First-principles data

Sr2Pt2InSn3 (No. 8) was studied in PBEsol, where its Debye temperature from elastic constants equals 211.6 K.
Rh3Pb (No. 69) was studied in r2SCAN, where its Debye temperature from elastic constants equals 299.6 K.